{"compound": "adsorbate-free rutile TiO₂(110)", "system": "recoil ejection of O from the surface, individual trajectory of oxygen recoiling perpendicularly outward from 1.11 Å below the slab's highest atom, initial kinetic energy 11.02 eV, 3 O–Ti bonds to the surface, 0 K, 1.15 nm² cell", "method": "r²SCAN molecular dynamics", "greatest force pulling the O back [eV/Å]": 5.87, "rise of the O at the greatest force [Å]": 1.42, "angle of its flight from the normal (as the O comes clear) [degrees]": 32, "kinetic energy of its lateral motion (as the O comes clear) [eV]": 0.34, "kinetic energy of the slab (as the O comes clear) [eV]": 1.08, "largest displacement in the slab (as the O comes clear) [Å]": 0.29}
{"compound": "amorphous indium gallium zinc oxide with an atomic ratio of In:Ga:Zn = 1:3:2", "system": "Ga atom (bonded to 5 O; to 4 O without the defect; 2.37 Å from the defect) at interstitial H (charge +1; as a hydroxyl; nearest metals Ga at 2.4 Å, Zn at 2.6 Å, In at 3.0 Å, Ga at 3.1 Å and Zn at 3.3 Å)", "method": "DFT (r2SCAN)", "remark": "not checked against measurements; a learned potential made the glass; without the cell's charged background, about 0.2 eV higher per unit of positive charge; with the core hole its sign may differ", "initial-state Ga 1s binding-energy shift (relative to its element's mean in the defect-free film) [eV]": 0.03, "initial-state Ga 1s binding-energy shift (relative to the same atom without the defect) [eV]": 0.28}
{"compound": "amorphous indium gallium zinc oxide with an atomic ratio of In:Ga:Zn = 4:1:1", "system": "O atom (bonded to 2 In and 1 Ga; 2.57 Å from the defect) at interstitial H (charge -1; as a hydroxyl; nearest metals In at 2.6 Å, In at 2.7 Å, In at 2.7 Å, In at 3.0 Å and In at 3.1 Å)", "method": "DFT (r2SCAN)", "remark": "such values missed their lab check; a learned potential made the glass; it may ionize in a larger cell; metals trap two of the electrons, and in HSE06 such forms are almost never as stable as charge +1", "quadrupole coupling C_Q of ¹⁷O [MHz]": 5.16, "field-gradient asymmetry η": 0.37}
{"compound": "β-Si3N4", "space_group": "P63/m", "system": "vacancy of N next to interstitial H, on the N site with 3 Si neighbours at a mean 1.74 Å, net spin 0 μB at charge 0 and 1 μB at charge -1, in a metastable form at charge 0", "method": "DFT (r2SCAN)", "remark": "one charge is never the lowest (negative U); this method missed its lab check", "transition level above valence band (0/-1) [eV]": 3.18, "transition level below conduction band (0/-1) [eV]": 1.81}
{"compound": "rock-salt MgO", "system": "v_{O}-Sc_{Mg}, lowest-energy configuration for each charge state", "method": "DFT (r2SCAN)", "remark": "the pair may not be bound; not checked against measurements", "transition level above valence band (+2/+1) [eV]": 2.48, "pressure coefficient of the transition level's height above the valence band (+2/+1) [meV/GPa]": -15, "pressure coefficient of the transition level's depth below the conduction band (+2/+1) [meV/GPa]": 76}
{"compound": "amorphous phase of InGaZnO₄ (3 K/ps quench)", "system": "O atom (bonded to 1 In, 1 Ga and 2 Zn; 3.58 Å from the defect) at interstitial H (charge -1; as H on metal; nearest metals Zn at 1.6 Å, Ga at 1.7 Å, Zn at 3.0 Å, Ga at 3.2 Å and In at 3.3 Å)", "method": "LAK on r²SCAN geometries", "remark": "such values missed their lab check; a learned potential made the glass; usually not the lowest form at this charge; the sign means little, as η is near 1", "quadrupole coupling C_Q of ¹⁷O [MHz]": 2.83}
{"compound": "surface reaction SiBrN(CH₃)₂* → N(CH₃)₂* + SiBr* on the Si termination of HfSi(210) indexed with b < c < a", "method": "optB88-vdW//rev-vdW-DF2", "remark": "not checked against measurements", "reaction energy (each species adsorbed separately) [eV]": 0.41}
{"compound": "a regular Si-Si bond with added H near the interface of SiO2 on Si0.5Ge0.5(001) strained to Si", "system": "1.6 Å into the Si0.5Ge0.5 from interface 1", "method": "hybrid DFT (HSE06)", "remark": "one site in one model", "net spin moment (charge state +1) [μB]": 0.00, "length of the H atom's shortest bond, to Si (charge state +1) [Å]": 1.593, "intrinsic atomic orbital (IAO) charge of the H atom (charge state +1) [e]": -0.18}
{"compound": "MoN", "space_group": "Pnma", "system": "vacancy-assisted sodium migration, replacing molybdenum, paired with a molybdenum vacancy, with b < c < a", "method": "PBEsol on r²SCAN geometries", "remark": "not checked against measurements; the perfect host can distort, which makes this less sure; a structure wasn't relaxed in its final electronic state", "solute-vacancy binding energy (positive if they attract) [eV]": 0.09}
{"compound": "Ru(0001), with a quarter layer of O in hcp hollows (2×2)", "system": "N atom (bonded to 2 C and Mo, and to Ru of the surface; one of 2 alike) of intact adsorbed Mo(NtBu)2(NMe2)2, coverage 0.57 per nm²", "method": "r²SCAN ΔSCF on r²SCAN+rVV10 geometries", "remark": "its lab check passed, but had no case like this", "core-level N 1s binding energy (from the Fermi level, calibrated to one measured line) [eV]": 397.96}
{"compound": "F/Si(100)-(2×1) (1 ML, one F per dimer atom)", "system": "C atom (in C6H15O3Si; bonded to 3 H and C; one of 3 alike) of reacted Si(OEt)4 (split into C6H15FO3Si (with F from the slab, with no bond to the surface) and C2H5O (on Si)), surface coverage 0.85 nm⁻²", "method": "r²SCAN ΔSCF on r²SCAN+rVV10 geometries", "remark": "its lab check passed, but had no case like this; other products may be lower", "core-level C 1s binding energy (from the vacuum level of the adsorbate-free surface, calibrated to one measured line) [eV]": 290.26}
{"compound": "CuI", "space_group": "F4̄3m", "system": "under uniaxial tension along [100], all other stress components relaxed", "method": "DFT (r2SCAN)", "remark": "past the first instability in r2SCAN", "lowest phonon frequency (over a small supercell's wavevectors without the translations, negative if imaginary, at 30% tensile strain) [THz]": -1.10, "lowest phonon frequency (over a small supercell's wavevectors without the translations, negative if imaginary, at 35% tensile strain) [THz]": -2.18, "lowest phonon frequency (over a small supercell's wavevectors without the translations, negative if imaginary, at 52.5% tensile strain) [THz]": -3.77}
{"compound": "amorphous indium gallium zinc oxide with an atomic ratio of In:Ga:Zn = 1:4:1", "system": "O atom (bonded to 2 Ga and 1 Zn; to 2 Ga without the defect; 3.26 Å from the defect) at interstitial H (charge -1; as a hydroxyl; nearest metals Ga at 2.2 Å, Ga at 2.7 Å, Ga at 2.7 Å, Ga at 2.8 Å and In at 3.0 Å)", "method": "DFT (r2SCAN)", "remark": "not checked against measurements; a learned potential made the glass; metals trap two of the electrons, and in HSE06 such forms are almost never as stable as charge +1; includes a lasting rearrangement of the glass; without the cell's charged background, about 0.2 eV higher per unit of positive charge; with the core hole its sign may differ", "initial-state O 1s binding-energy shift (relative to its element's mean in the defect-free film) [eV]": -0.71, "initial-state O 1s binding-energy shift (relative to the same atom without the defect) [eV]": -0.24}
{"compound": "low-cristobalite SiO₂ (101) facet terminated by single silanols at 4.9/nm²", "system": "Si atom (in a molecule with no bond to the surface; bonded to 3 O and C) of intact adsorbed Si(nPr)(OMe)3, surface coverage 0.61 nm⁻²", "method": "PBEsol ΔSCF on r²SCAN+rVV10 geometries", "remark": "not checked against measurements", "core-level Si 2p3/2 binding-energy shift (relative to Si bonded to 3 O and C in gaseous Si(nPr)(OMe)3) [eV]": 0.92}
{"compound": "gaseous Zn(nPr)", "system": "name: propylzinc", "method": "binary-encounter-Bethe (BEB) theory on Hartree-Fock orbitals with an ωB97M-V threshold", "remark": "this method missed its lab check", "peak total electron-impact ionization cross section [Å²]": 11.5}
{"compound": "an extra W atom in phosphosilicate glass with one P to eight Si", "system": "mean over cells' lowest sites", "method": "DFT (r2SCAN)", "remark": "not checked against measurements; the glass is a bond-switching model", "transition level above valence band (+3/+2) [eV]": 0.62, "transition level above valence band (+2/+1) [eV]": 1.08, "transition level above valence band (+1/0) [eV]": 1.94}